Relaxed structures from a DFT study of Al(acac)(CH3)2 adsorbed on Al/Cu-terminated η2-CuAl(001) (axes b < c < a)

They can include metastable forms and reference structures, such as a clean host or a free molecule. Learned potentials proposed many of the starting structures, and made any amorphous part.

A slab (Al73C7Cu66H13O2), relaxed in rev-vdW-DF2 with the first 96 atoms held:
161
Lattice="12.7364 0 0 -3.9308 11.6078 0 0 0 30" pbc="T T F"
Al 2.988 1.012 6
Al 9.356 1.012 6
Cu 0.957 2.48 6.026
Cu 7.325 2.48 6.026
Al 1.677 4.881 6
Al 8.045 4.881 6
Cu -0.354 6.35 6.026
Cu 6.015 6.35 6.026
Al 0.367 8.75 6
Al 6.735 8.75 6
Cu -1.664 10.219 6.026
Cu 4.704 10.219 6.026
Al 0.236 0.08 6.053
Al 6.604 0.08 6.053
Al -1.074 3.949 6.053
Al 5.294 3.949 6.053
Al -2.385 7.819 6.053
Al 3.984 7.819 6.053
Cu 3.058 3.192 7.314
Cu 9.426 3.192 7.314
Cu 1.748 7.061 7.314
Cu 8.116 7.061 7.314
Cu 0.438 10.931 7.314
Cu 6.806 10.931 7.314
Cu 5.284 1.789 7.399
Cu 11.652 1.789 7.399
Cu 3.973 5.659 7.399
Cu 10.341 5.659 7.399
Cu 2.663 9.528 7.399
Cu 9.031 9.528 7.399
Al 0.909 2.464 8.638
Al 7.277 2.464 8.638
Al -0.401 6.334 8.638
Al 5.967 6.334 8.638
Al -1.711 10.203 8.638
Al 4.657 10.203 8.638
Al 3.487 1.181 8.86
Al 9.855 1.181 8.86
Al 2.177 5.05 8.86
Al 8.545 5.05 8.86
Al 0.866 8.919 8.86
Al 7.235 8.919 8.86
Al 4.754 3.767 9.083
Al 11.123 3.767 9.083
Al 3.444 7.636 9.083
Al 9.812 7.636 9.083
Al 2.134 11.505 9.083
Al 8.502 11.505 9.083
Cu 1.69 0.572 10.321
Cu 8.059 0.572 10.321
Cu 0.38 4.442 10.321
Cu 6.748 4.442 10.321
Cu -0.93 8.311 10.321
Cu 5.438 8.311 10.321
Cu 2.605 3.039 10.406
Cu 8.974 3.039 10.406
Cu 1.295 6.908 10.406
Cu 7.663 6.908 10.406
Cu -0.015 10.777 10.406
Cu 6.353 10.777 10.406
Al 3.986 1.35 11.72
Al 10.354 1.35 11.72
Al 0.37 2.282 11.668
Al 6.738 2.282 11.668
Cu 4.707 3.75 11.694
Cu 11.075 3.75 11.694
Al 2.676 5.219 11.72
Al 9.044 5.219 11.72
Al -0.941 6.151 11.668
Al 5.427 6.151 11.668
Cu 3.397 7.62 11.694
Cu 9.765 7.62 11.694
Al 1.366 9.088 11.72
Al 7.734 9.088 11.72
Al -2.251 10.02 11.668
Al 4.117 10.02 11.668
Cu 2.086 11.489 11.694
Cu 8.455 11.489 11.694
Cu 1.75 0.593 12.982
Cu 8.119 0.593 12.982
Cu 0.44 4.462 12.982
Cu 6.808 4.462 12.982
Cu -0.87 8.331 12.982
Cu 5.498 8.331 12.982
Cu 2.666 3.059 13.067
Cu 9.034 3.059 13.067
Cu 1.355 6.928 13.067
Cu 7.723 6.928 13.067
Cu 0.045 10.798 13.067
Cu 6.413 10.798 13.067
Al 4.659 3.734 14.305
Al 11.028 3.734 14.305
Al 3.349 7.604 14.305
Al 9.717 7.604 14.305
Al 2.039 11.473 14.305
Al 8.407 11.473 14.305
Al 7.223 2.437 14.544
Al 5.905 6.314 14.543
Al 0.859 2.478 14.575
Al -0.46 6.307 14.553
Al -1.731 10.18 14.581
Al 4.599 10.184 14.55
Al 3.46 1.176 14.737
Al 9.815 1.165 14.763
Al 8.479 5.032 14.769
Al 2.11 5.051 14.764
Al 0.816 8.87 14.773
Al 7.168 8.899 14.751
Cu 1.272 0.454 16.042
Cu 9.156 9.597 16.017
Cu 5.455 1.837 16.079
Cu 11.844 1.789 16.125
Cu 4.117 5.727 16.071
Cu 10.493 5.698 16.066
Cu 2.802 9.58 16.075
Cu 7.605 0.39 16.178
Cu -0.095 4.252 16.21
Cu 6.274 4.28 16.169
Cu -1.421 8.161 16.168
Cu 4.965 8.156 16.172
Al 3.916 3.493 17.064
Al 10.358 3.478 17.117
Al 2.636 7.39 17.142
Al 9.053 7.38 17.124
Al 1.297 11.222 17.119
Cu 3.319 1.13 17.237
Cu 9.761 1.067 17.261
Al 7.725 2.584 17.295
Cu 1.994 4.999 17.269
Cu 8.387 4.982 17.285
Al -0.011 6.477 17.332
Al 6.396 6.479 17.311
Cu 0.631 8.894 17.294
Cu 7.103 8.87 17.258
Al 5.165 10.348 17.295
Al 1.242 2.574 17.546
Al -1.539 10.324 17.495
Al 8.012 11.251 17.514
O 8.87 11.364 19.179
C -2.509 10.762 19.33
O 1.165 2.166 19.407
H 10.98 3.165 19.649
C 2.381 1.507 19.75
H 10.013 1.675 19.733
H 9.437 8.794 19.747
C 2.415 0.143 19.788
H 3.533 3.326 19.873
C 10.855 2.212 20.198
C -2.629 9.532 20.217
H -0.599 11.312 20.195
Al -0.186 1.218 20.332
C 3.37 2.392 20.436
H -1.644 9.058 20.354
H 4.335 1.883 20.568
H 10.533 2.485 21.219
H -3.041 9.781 21.209
H 2.981 2.682 21.428
C 0.332 0.829 22.191
H 1.29 0.314 22.351
H 12.286 0.214 22.669
H 0.367 1.771 22.764

A slab (Al73C7Cu66H13O2), relaxed in rev-vdW-DF2 with the first 96 atoms held:
161
Lattice="12.7364 0 0 -3.9308 11.6078 0 0 0 30" pbc="T T F"
Al 2.988 1.012 6
Al 9.356 1.012 6
Cu 0.957 2.48 6.026
Cu 7.325 2.48 6.026
Al 1.677 4.881 6
Al 8.045 4.881 6
Cu -0.354 6.35 6.026
Cu 6.015 6.35 6.026
Al 0.367 8.75 6
Al 6.735 8.75 6
Cu -1.664 10.219 6.026
Cu 4.704 10.219 6.026
Al 0.236 0.08 6.053
Al 6.604 0.08 6.053
Al -1.074 3.949 6.053
Al 5.294 3.949 6.053
Al -2.385 7.819 6.053
Al 3.984 7.819 6.053
Cu 3.058 3.192 7.314
Cu 9.426 3.192 7.314
Cu 1.748 7.061 7.314
Cu 8.116 7.061 7.314
Cu 0.438 10.931 7.314
Cu 6.806 10.931 7.314
Cu 5.284 1.789 7.399
Cu 11.652 1.789 7.399
Cu 3.973 5.659 7.399
Cu 10.341 5.659 7.399
Cu 2.663 9.528 7.399
Cu 9.031 9.528 7.399
Al 0.909 2.464 8.638
Al 7.277 2.464 8.638
Al -0.401 6.334 8.638
Al 5.967 6.334 8.638
Al -1.711 10.203 8.638
Al 4.657 10.203 8.638
Al 3.487 1.181 8.86
Al 9.855 1.181 8.86
Al 2.177 5.05 8.86
Al 8.545 5.05 8.86
Al 0.866 8.919 8.86
Al 7.235 8.919 8.86
Al 4.754 3.767 9.083
Al 11.123 3.767 9.083
Al 3.444 7.636 9.083
Al 9.812 7.636 9.083
Al 2.134 11.505 9.083
Al 8.502 11.505 9.083
Cu 1.69 0.572 10.321
Cu 8.059 0.572 10.321
Cu 0.38 4.442 10.321
Cu 6.748 4.442 10.321
Cu -0.93 8.311 10.321
Cu 5.438 8.311 10.321
Cu 2.605 3.039 10.406
Cu 8.974 3.039 10.406
Cu 1.295 6.908 10.406
Cu 7.663 6.908 10.406
Cu -0.015 10.777 10.406
Cu 6.353 10.777 10.406
Al 3.986 1.35 11.72
Al 10.354 1.35 11.72
Al 0.37 2.282 11.668
Al 6.738 2.282 11.668
Cu 4.707 3.75 11.694
Cu 11.075 3.75 11.694
Al 2.676 5.219 11.72
Al 9.044 5.219 11.72
Al -0.941 6.151 11.668
Al 5.427 6.151 11.668
Cu 3.397 7.62 11.694
Cu 9.765 7.62 11.694
Al 1.366 9.088 11.72
Al 7.734 9.088 11.72
Al -2.251 10.02 11.668
Al 4.117 10.02 11.668
Cu 2.086 11.489 11.694
Cu 8.455 11.489 11.694
Cu 1.75 0.593 12.982
Cu 8.119 0.593 12.982
Cu 0.44 4.462 12.982
Cu 6.808 4.462 12.982
Cu -0.87 8.331 12.982
Cu 5.498 8.331 12.982
Cu 2.666 3.059 13.067
Cu 9.034 3.059 13.067
Cu 1.355 6.928 13.067
Cu 7.723 6.928 13.067
Cu 0.045 10.798 13.067
Cu 6.413 10.798 13.067
Al 4.659 3.734 14.305
Al 11.028 3.734 14.305
Al 3.349 7.604 14.305
Al 9.717 7.604 14.305
Al 2.039 11.473 14.305
Al 8.407 11.473 14.305
Al 0.854 2.437 14.544
Al -0.463 6.315 14.543
Al 7.227 2.478 14.576
Al 5.908 6.308 14.553
Al -1.77 10.184 14.55
Al 4.638 10.18 14.582
Al 9.828 1.176 14.736
Al 3.447 1.164 14.762
Al 2.111 5.032 14.769
Al 8.478 5.051 14.764
Al 0.8 8.899 14.751
Al 7.184 8.87 14.773
Cu 7.639 0.455 16.043
Cu 2.788 9.598 16.017
Cu 5.475 1.79 16.124
Cu 11.823 1.838 16.079
Cu 4.124 5.699 16.066
Cu 10.485 5.728 16.071
Cu 9.17 9.581 16.075
Cu 1.235 0.39 16.178
Cu -0.095 4.281 16.169
Cu 6.273 4.253 16.21
Cu -1.403 8.157 16.172
Cu 4.946 8.163 16.169
Al 3.989 3.479 17.115
Al 10.284 3.494 17.066
Al 2.684 7.38 17.124
Al 9.004 7.391 17.142
Al 7.663 11.223 17.119
Cu 9.686 1.131 17.235
Cu 3.392 1.068 17.259
Al 1.356 2.584 17.295
Cu 2.018 4.983 17.285
Cu 8.361 5 17.27
Al 0.027 6.48 17.311
Al 6.356 6.478 17.332
Cu 0.734 8.87 17.257
Cu 6.998 8.895 17.295
Al -1.204 10.348 17.295
Al 7.608 2.574 17.547
Al 4.827 10.326 17.499
Al 1.642 11.252 17.513
O 2.498 11.366 19.179
C 3.855 10.764 19.331
O 7.524 2.168 19.409
H 4.599 3.162 19.643
H 3.634 1.67 19.726
C 8.776 0.148 19.794
C 8.738 1.51 19.759
H 3.061 8.799 19.752
H 9.887 3.331 19.881
C 4.475 2.208 20.193
C 3.734 9.536 20.22
H 5.762 11.319 20.205
Al 6.172 1.22 20.332
C 9.722 2.4 20.448
H 4.718 9.058 20.354
H 10.685 1.892 20.59
H 4.149 2.483 21.213
H 3.324 9.785 21.213
H 9.325 2.694 21.436
C 6.681 0.829 22.193
H 7.655 0.346 22.358
H 5.915 0.183 22.655
H 6.677 1.766 22.778

A slab (Al73C7Cu66H13O2), relaxed in rev-vdW-DF2 with the first 96 atoms held:
161
Lattice="12.7364 0 0 -3.9308 11.6078 0 0 0 30" pbc="T T F"
Al 2.988 1.012 6
Al 9.356 1.012 6
Cu 0.957 2.48 6.026
Cu 7.325 2.48 6.026
Al 1.677 4.881 6
Al 8.045 4.881 6
Cu -0.354 6.35 6.026
Cu 6.015 6.35 6.026
Al 0.367 8.75 6
Al 6.735 8.75 6
Cu -1.664 10.219 6.026
Cu 4.704 10.219 6.026
Al 0.236 0.08 6.053
Al 6.604 0.08 6.053
Al -1.074 3.949 6.053
Al 5.294 3.949 6.053
Al -2.385 7.819 6.053
Al 3.984 7.819 6.053
Cu 3.058 3.192 7.314
Cu 9.426 3.192 7.314
Cu 1.748 7.061 7.314
Cu 8.116 7.061 7.314
Cu 0.438 10.931 7.314
Cu 6.806 10.931 7.314
Cu 5.284 1.789 7.399
Cu 11.652 1.789 7.399
Cu 3.973 5.659 7.399
Cu 10.341 5.659 7.399
Cu 2.663 9.528 7.399
Cu 9.031 9.528 7.399
Al 0.909 2.464 8.638
Al 7.277 2.464 8.638
Al -0.401 6.334 8.638
Al 5.967 6.334 8.638
Al -1.711 10.203 8.638
Al 4.657 10.203 8.638
Al 3.487 1.181 8.86
Al 9.855 1.181 8.86
Al 2.177 5.05 8.86
Al 8.545 5.05 8.86
Al 0.866 8.919 8.86
Al 7.235 8.919 8.86
Al 4.754 3.767 9.083
Al 11.123 3.767 9.083
Al 3.444 7.636 9.083
Al 9.812 7.636 9.083
Al 2.134 11.505 9.083
Al 8.502 11.505 9.083
Cu 1.69 0.572 10.321
Cu 8.059 0.572 10.321
Cu 0.38 4.442 10.321
Cu 6.748 4.442 10.321
Cu -0.93 8.311 10.321
Cu 5.438 8.311 10.321
Cu 2.605 3.039 10.406
Cu 8.974 3.039 10.406
Cu 1.295 6.908 10.406
Cu 7.663 6.908 10.406
Cu -0.015 10.777 10.406
Cu 6.353 10.777 10.406
Al 3.986 1.35 11.72
Al 10.354 1.35 11.72
Al 0.37 2.282 11.668
Al 6.738 2.282 11.668
Cu 4.707 3.75 11.694
Cu 11.075 3.75 11.694
Al 2.676 5.219 11.72
Al 9.044 5.219 11.72
Al -0.941 6.151 11.668
Al 5.427 6.151 11.668
Cu 3.397 7.62 11.694
Cu 9.765 7.62 11.694
Al 1.366 9.088 11.72
Al 7.734 9.088 11.72
Al -2.251 10.02 11.668
Al 4.117 10.02 11.668
Cu 2.086 11.489 11.694
Cu 8.455 11.489 11.694
Cu 1.75 0.593 12.982
Cu 8.119 0.593 12.982
Cu 0.44 4.462 12.982
Cu 6.808 4.462 12.982
Cu -0.87 8.331 12.982
Cu 5.498 8.331 12.982
Cu 2.666 3.059 13.067
Cu 9.034 3.059 13.067
Cu 1.355 6.928 13.067
Cu 7.723 6.928 13.067
Cu 0.045 10.798 13.067
Cu 6.413 10.798 13.067
Al 4.659 3.734 14.305
Al 11.028 3.734 14.305
Al 3.349 7.604 14.305
Al 9.717 7.604 14.305
Al 2.039 11.473 14.305
Al 8.407 11.473 14.305
Al 7.222 2.437 14.544
Al 5.905 6.315 14.543
Al 0.859 2.478 14.575
Al -0.46 6.308 14.553
Al -1.731 10.18 14.581
Al 4.599 10.184 14.55
Al 3.46 1.176 14.737
Al 9.815 1.165 14.762
Al 8.479 5.032 14.769
Al 2.11 5.051 14.764
Al 0.816 8.87 14.773
Al 7.168 8.899 14.751
Cu 1.272 0.456 16.042
Cu 9.156 9.598 16.017
Cu 5.455 1.839 16.08
Cu 11.844 1.79 16.124
Cu 4.117 5.728 16.071
Cu 10.492 5.7 16.066
Cu 2.802 9.581 16.075
Cu 7.604 0.391 16.178
Cu -0.096 4.254 16.209
Cu 6.273 4.282 16.169
Cu -1.422 8.163 16.169
Cu 4.965 8.157 16.172
Al 3.917 3.495 17.066
Al 10.357 3.479 17.115
Al 2.636 7.392 17.142
Al 9.052 7.381 17.125
Al 1.296 11.224 17.12
Cu 3.318 1.132 17.239
Cu 9.76 1.068 17.259
Al 7.724 2.585 17.295
Cu 1.994 5.001 17.268
Cu 8.386 4.984 17.285
Al -0.012 6.478 17.332
Al 6.395 6.48 17.311
Cu 0.63 8.895 17.295
Cu 7.102 8.871 17.258
Al 5.164 10.348 17.295
Al 1.241 2.576 17.543
Al -1.54 10.326 17.497
Al 8.011 11.252 17.514
O 8.869 11.368 19.179
C -2.51 10.769 19.331
O 1.158 2.173 19.405
H 10.969 3.165 19.638
H 10.004 1.673 19.726
C 2.413 0.153 19.79
C 2.374 1.517 19.753
H 9.439 8.802 19.755
H 3.518 3.341 19.876
C 10.846 2.213 20.191
C -2.628 9.542 20.222
H -0.602 11.325 20.2
Al -0.193 1.224 20.33
C 3.358 2.407 20.44
H -1.642 9.069 20.359
H 4.324 1.902 20.576
H 10.522 2.49 21.21
H -3.039 9.793 21.214
H 2.965 2.696 21.43
C 0.321 0.839 22.19
H 1.279 0.324 22.352
H 12.274 0.228 22.669
H 0.357 1.783 22.761

A slab (Al73C7Cu66H13O2), relaxed in rev-vdW-DF2 with the first 96 atoms held:
161
Lattice="12.7364 0 0 -3.9308 11.6078 0 0 0 30" pbc="T T F"
Al 2.988 1.012 6
Al 9.356 1.012 6
Cu 0.957 2.48 6.026
Cu 7.325 2.48 6.026
Al 1.677 4.881 6
Al 8.045 4.881 6
Cu -0.354 6.35 6.026
Cu 6.015 6.35 6.026
Al 0.367 8.75 6
Al 6.735 8.75 6
Cu -1.664 10.219 6.026
Cu 4.704 10.219 6.026
Al 0.236 0.08 6.053
Al 6.604 0.08 6.053
Al -1.074 3.949 6.053
Al 5.294 3.949 6.053
Al -2.385 7.819 6.053
Al 3.984 7.819 6.053
Cu 3.058 3.192 7.314
Cu 9.426 3.192 7.314
Cu 1.748 7.061 7.314
Cu 8.116 7.061 7.314
Cu 0.438 10.931 7.314
Cu 6.806 10.931 7.314
Cu 5.284 1.789 7.399
Cu 11.652 1.789 7.399
Cu 3.973 5.659 7.399
Cu 10.341 5.659 7.399
Cu 2.663 9.528 7.399
Cu 9.031 9.528 7.399
Al 0.909 2.464 8.638
Al 7.277 2.464 8.638
Al -0.401 6.334 8.638
Al 5.967 6.334 8.638
Al -1.711 10.203 8.638
Al 4.657 10.203 8.638
Al 3.487 1.181 8.86
Al 9.855 1.181 8.86
Al 2.177 5.05 8.86
Al 8.545 5.05 8.86
Al 0.866 8.919 8.86
Al 7.235 8.919 8.86
Al 4.754 3.767 9.083
Al 11.123 3.767 9.083
Al 3.444 7.636 9.083
Al 9.812 7.636 9.083
Al 2.134 11.505 9.083
Al 8.502 11.505 9.083
Cu 1.69 0.572 10.321
Cu 8.059 0.572 10.321
Cu 0.38 4.442 10.321
Cu 6.748 4.442 10.321
Cu -0.93 8.311 10.321
Cu 5.438 8.311 10.321
Cu 2.605 3.039 10.406
Cu 8.974 3.039 10.406
Cu 1.295 6.908 10.406
Cu 7.663 6.908 10.406
Cu -0.015 10.777 10.406
Cu 6.353 10.777 10.406
Al 3.986 1.35 11.72
Al 10.354 1.35 11.72
Al 0.37 2.282 11.668
Al 6.738 2.282 11.668
Cu 4.707 3.75 11.694
Cu 11.075 3.75 11.694
Al 2.676 5.219 11.72
Al 9.044 5.219 11.72
Al -0.941 6.151 11.668
Al 5.427 6.151 11.668
Cu 3.397 7.62 11.694
Cu 9.765 7.62 11.694
Al 1.366 9.088 11.72
Al 7.734 9.088 11.72
Al -2.251 10.02 11.668
Al 4.117 10.02 11.668
Cu 2.086 11.489 11.694
Cu 8.455 11.489 11.694
Cu 1.75 0.593 12.982
Cu 8.119 0.593 12.982
Cu 0.44 4.462 12.982
Cu 6.808 4.462 12.982
Cu -0.87 8.331 12.982
Cu 5.498 8.331 12.982
Cu 2.666 3.059 13.067
Cu 9.034 3.059 13.067
Cu 1.355 6.928 13.067
Cu 7.723 6.928 13.067
Cu 0.045 10.798 13.067
Cu 6.413 10.798 13.067
Al 4.659 3.734 14.305
Al 11.028 3.734 14.305
Al 3.349 7.604 14.305
Al 9.717 7.604 14.305
Al 2.039 11.473 14.305
Al 8.407 11.473 14.305
Al 7.218 2.439 14.55
Al 5.914 6.315 14.543
Al 0.907 2.421 14.586
Al -0.427 6.364 14.584
Al -1.776 10.18 14.557
Al 4.59 10.183 14.551
Al 2.176 5.051 14.671
Al 3.438 1.131 14.78
Al 9.794 1.161 14.764
Al 8.491 5.024 14.755
Al 0.793 8.927 14.779
Al 7.172 8.9 14.774
Cu 11.79 1.877 16.034
Cu -0.022 4.298 15.967
Cu 10.502 5.688 16.03
Cu 5.429 1.836 16.085
Cu 4.149 5.711 16.066
Cu 2.805 9.571 16.093
Cu 9.183 9.58 16.075
Cu 1.196 0.449 16.226
Cu 7.589 0.425 16.189
Cu 6.29 4.269 16.171
Cu -1.408 8.102 16.225
Cu 4.96 8.156 16.183
Cu 2.024 4.97 17.119
Al 2.606 7.331 17.122
Al 1.326 11.223 17.143
Al 7.739 11.27 17.135
Al 3.951 3.493 17.156
Al 9.07 7.368 17.16
Cu 3.278 1.147 17.302
Cu 9.737 1.18 17.279
Al 7.812 2.651 17.281
Cu 8.427 5.001 17.258
Al 6.406 6.469 17.306
Cu 0.663 8.787 17.295
Cu 7.077 8.869 17.287
Al -1.311 10.332 17.324
Al 5.09 10.373 17.316
Al 1.148 2.662 17.549
Al 10.627 3.636 17.473
Al -0.128 6.267 17.558
C -1.071 4.056 19.224
O -0.431 5.432 19.196
H -0.421 1.969 19.38
C -0.001 2.986 19.433
H 2.846 6.594 19.663
H 1.848 8.055 19.946
H 9.903 4.837 20.241
C 2.115 7.063 20.347
H 1.5 1.003 20.38
C 0.983 3.11 20.447
H 10.117 3.075 20.368
C 10.651 4.039 20.372
H 2.868 2.123 20.646
Al 0.556 5.905 20.73
C 1.807 1.933 20.875
O 1.27 4.229 21.015
H 2.647 7.239 21.3
H 11.116 4.159 21.364
H -1.563 6.891 21.842
H 1.726 1.819 21.967
C -0.599 6.5 22.208
H -0.116 7.316 22.77
H -0.835 5.707 22.936
